We ran r²SCAN+rVV10 shifted to the HSE06 gap on orthorhombic CsSb [P2₁2₁2₁] and found that its refractive index n (λ → ∞) is 2.72, its optical dielectric constant is 7.40, its n at 589 nm is 3.12, its birefringence in the long-wavelength limit is 0.541, its Δn at 589 nm is 0.483 and its optical absorption edge at 1 μm⁻¹ (direct transitions only) is 1.20 eV.

We ran r²SCAN+U shifted to the HSE06 gap on trigonal Mn₂SnF₆ [P3̄1m] and found that its refractive index n (λ → ∞) is 1.65, its optical dielectric constant is 2.73, its n at 589 nm is 1.68, its birefringence in the long-wavelength limit is 0.007, its Δn at 589 nm is 0.005 and its Abbe's number is 29.

We ran r²SCAN shifted to the HSE06 gap on monoclinic ZnBe₂F₆ [C2/c] and found that its refractive index n (λ → ∞) is 1.38, its optical dielectric constant is 1.91, its n at 589 nm is 1.38, its birefringence in the long-wavelength limit is 0.006, its Δn at 589 nm is 0.006 and its Abbe's number is 130.

When monoclinic K₄MgZnSn₂ [C2/m] is calculated with r²SCAN shifted to the HSE06 gap, the refractive index n (λ → ∞) is 3.23, the optical dielectric constant is 10.5, the n at 589 nm is 4.01, the birefringence in the long-wavelength limit is 0.818, the Δn at 589 nm is 1.422 and the optical absorption edge at 1 μm⁻¹ (direct transitions only) is 0.92 eV.

We ran r²SCAN+rVV10 shifted to the HSE06 gap on C2O2N2Br2 [P212121] and found that its refractive index n (λ → ∞) is 1.81, its optical dielectric constant is 3.26, its n at 589 nm is 1.86, its birefringence in the long-wavelength limit is 0.347, its Δn at 589 nm is 0.396 and its Abbe's number is 21.

We ran r²SCAN+rVV10 shifted to the HSE06 gap on monoclinic LiAgCl₄ [C2/c] and found that its refractive index n (λ → ∞) is 2.38, its optical dielectric constant is 5.65, its n at 589 nm is 3.38, its birefringence in the long-wavelength limit is 0.421, its Δn at 589 nm is 0.886 and its optical absorption edge at 1 μm⁻¹ (direct transitions only) is 1.83 eV.

We ran r²SCAN shifted to the HSE06 gap on Cu2SiSe2S [Cmc21] and found that its refractive index n (λ → ∞) is 2.83, its optical dielectric constant is 8.01, its n at 589 nm is 3.28, its birefringence in the long-wavelength limit is 0.137, its Δn at 589 nm is 0.322 and its optical absorption edge at 1 μm⁻¹ (direct transitions only) is 2.15 eV.

When tetragonal BaAgAs [I4₁md] is calculated with r²SCAN+rVV10 shifted to the HSE06 gap, the refractive index n (λ → ∞) is 3.46, the optical dielectric constant is 12.0, the n at 589 nm is 4.14, the birefringence in the long-wavelength limit is 0.394, the Δn at 589 nm is 0.699 and the optical absorption edge at 1 μm⁻¹ (direct transitions only) is 0.72 eV.

We ran r²SCAN shifted to the HSE06 gap on monoclinic HfTeO₅ [C2/c] and found that its refractive index n (λ → ∞) is 1.95, its optical dielectric constant is 3.80, its n at 589 nm is 1.98, its birefringence in the long-wavelength limit is 0.121, its Δn at 589 nm is 0.132 and its Abbe's number is 42.

We ran r²SCAN+U shifted to the HSE06 gap on orthorhombic Li₅CrBr₂Cl₆ [Cmmm] and found that its refractive index n (λ → ∞) is 1.80, its optical dielectric constant is 3.25, its n at 589 nm is 1.85, its birefringence in the long-wavelength limit is 0.055, its Δn at 589 nm is 0.073 and its Abbe's number is 25.

We ran r²SCAN shifted to the HSE06 gap with spin–orbit coupling on monoclinic Rb₂PbP₂O₇ [C2/c] and found that its refractive index n (λ → ∞) is 1.70, its optical dielectric constant is 2.90, its n at 589 nm is 1.73, its birefringence in the long-wavelength limit is 0.021, its Δn at 589 nm is 0.021 and its Abbe's number is 41.

When cubic CuAlCr₄S₈ [F4̄3m] is calculated with r²SCAN shifted to the HSE06 gap, the refractive index n (λ → ∞) is 2.89, the optical dielectric constant is 8.34, the n at 589 nm is 3.36, the optical absorption edge at 1 μm⁻¹ (direct transitions only) is 2.25 eV, the computed blueshift of the absorption onset from the bandgap is 0.13 eV and the optical absorption edge at 10 μm⁻¹ (direct transitions only) is 2.58 eV.